Simulation summary

Task: estimate the r2SCAN+rVV10 result for a surface O atom (bonded to Si, and to Mo of the adsorbate; 0.4 Å below the adsorbate-free surface's top heavy atom) beside the adsorbed product of the step O-Mo(NtBu)2(NMe2)* + H2S → O-Mo(NtBu)2(SH)* + HNMe2 (earlier: Mo(NtBu)2(NMe2)2 binds at O-H and loses NMe2 as HNMe2) on hydroxylated α-cristobalite SiO2(101) (single silanols, 4.9 OH/nm²) (coverage 0.61 per nm²) (remark: the product may have lower forms).
Answer: d_O-Si 1.60 angstrom and surface–adsorbate O–Mo bond length 1.91 angstrom